Calculated properties

Eu2TeF2 (I4/mmm)
functional: r2SCAN
magnetization M: 2.80 μB per atom

Na5US5 (C2/m)
functional: r2SCAN
per-atom electron population of the occupied U(6d) states: 2.7
per-atom electron population of the occupied U(5f) states: 2.8
normalized first moment of the occupied U 5f projected density of states about the VBM: -0.81 eV
per-atom electron population of the occupied S(3p) states: 4.9
normalized first moment of the occupied S 3p projected density of states about the VBM: -1.65 eV

BaMnMo2O8 (R-3)
functional: r²SCAN+U shifted to the HSE06 gap
n(E ⊥ c) at 589 nm: 2.12
index of refraction for c-polarized light (589 nm): 2.05

ordered LaSb0.25As0.5P0.25 (P2/m)
functional: r²SCAN+rVV10
real part of the dielectric constant at a wavelength of 633 nm: 7.7
optical dielectric constant (imaginary part, 633 nm): 8.5

C14H10N2Se (C2/c)
functional: r²SCAN+rVV10
electron effective mass: 9.20 m_e

Ti4VGa3 (I4/mcm)
functional: r2SCAN
Ga–Ga nearest-neighbor distance: 2.50 Å
V–V nearest-neighbor distance: 2.50 Å
minimum V–Ga interatomic distance: 2.60 Å
minimum Ti–Ga interatomic distance: 2.67 Å

Mn2WO5 (C2/c)
functional: r²SCAN+U
absolute value of the spin moment μ_S at the Mn site (SOC included): 4.07 μB

CaMoF6 (C2/m)
functional: HSE06
theoretical minimum direct band gap: 2.29 eV

Au7Bi2 (R-3m)
functional: r2SCAN
absorptive part of the interband relative permittivity at 0.5 eV: 79
absorptive part of the interband relative permittivity at 0.75 eV: 63
absorptive part of the interband relative permittivity at 1 eV: 43
absorptive part of the interband relative permittivity at 1.25 eV: 36
absorptive part of the interband relative permittivity at 1.5 eV: 39
absorptive part of the interband relative permittivity at 2 eV: 22

Y3Au4Al4 (Immm)
functional: r2SCAN
Y 4d contribution to N(E_F) in states per eV per Y atom: 0.95
Au 5d contribution to N(E_F) in states per eV per Au atom: 0.072
Al 3p contribution to N(E_F) in states per eV per Al atom: 0.33

Sc2ZnIn5 (Amm2)
functional: r2SCAN
elastic constant C44: 23.6 GPa
elastic constant C55: 33.5 GPa
elastic constant C66: 33.5 GPa

ordered MgIn0.5Ga4.5 (P4/mmm)
functional: r2SCAN
average volume per atom: 18.6 Å3/atom

AcMgZn2In (I-4m2)
functional: r2SCAN
N(E_F) including spin-orbit coupling: 0.48 per eV per atom

Pb2EuS3 (P-3m1)
functional: r²SCAN+rVV10
Fermi-level density of states: 0.060 per eV per atom

Mg7Ag3 (C2/m)
functional: r2SCAN
real part of the dielectric constant at a wavelength of 633 nm: -26
optical dielectric constant (imaginary part, 633 nm): 17

Ca5Cu6O12 (P2/c)
functional: r2SCAN
bandgap pressure coefficient α_P: 0.1 meV/GPa
theoretical volumetric deformation potential of the energy gap: -0.01 eV
theoretical dE_g^dir/d ln V: -0.10 eV
d ln M/d ln V: 0.03
inverse volume compressibility: 109 GPa